DFT results

Calculations on a Sn dopant on a Sb site (site 2 of 3) in In5As2Sb3 (space group Cm) (1 in 9) with PBEsol+D3(BJ) (remark: doubtful: it includes the strain energy of another functional's geometry) yield a substitution energy E_sub of 0.54 eV. Calculations on a Sb dopant on an In site in chalcopyrite copper indium diselenide (1 in 8) with r2SCAN meta-GGA yield a substitution energy E_sub of 2.09 eV. With DFT (PBEsol), we obtain for an As dopant on a P site (site 2 of 3) in La2Pd3AuP4 (space group C222) (1 in 12) a substitution energy E_sub of 0.33 eV. Calculations on a Si dopant on an Al site (site 2 of 2) in defect chalcopyrite cadmium thioaluminate (1 in 10) with SevenNet-0+D3(BJ) (machine-learned potential) yield a substitution energy E_sub of 1.23 eV. With SG4, we obtain for a Sb dopant on a Hg site in Hg2Zn5Se7 (space group Imm2) (1 in 4) a substitution energy E_sub of 1.67 eV. With r2SCAN meta-GGA, we obtain for a Se dopant on a Ge site in stannite Cu2HgGeS4 (1 in 5) a substitution energy E_sub of 2.77 eV. With rVV10, we obtain for a N dopant on a S site (site 4 of 4) in ZrMoS4 (space group P-3m1) (1 in 32) a substitution energy E_sub of 2.11 eV. Calculations on Al substituting for In (site 4 of 5) in In5Ga2Te5Se2 (space group Cm) (1 in 15) with r2SCAN meta-GGA yield a substitution energy E_sub of 0.13 eV. Calculations on a Ta dopant on a W site in Nb4W2RuCu (space group R-3m) (1 in 8) with r2SCAN+SOC (remark: doubtful: it includes the strain energy of another functional's geometry) yield a substitution energy E_sub of 0.07 eV. Calculations on As substituting for Al in ZnAl2O4 spinel (space group Fd-3m) (1 in 16) with HSE06 hybrid DFT (remark: doubtful: it includes the strain energy of another functional's geometry) yield a substitution energy E_sub of 7.34 eV. With r2SCAN+SOC, we obtain for an Al dopant on a Si site (site 2 of 3) in beta′-Mg9Si5 (1 in 10) a substitution energy E_sub of 0.74 eV. Calculations on an O dopant on a S site in stannite silver zinc tin sulfide (1 in 16) with DFT (PBEsol) yield a substitution energy E_sub of -0.60 eV.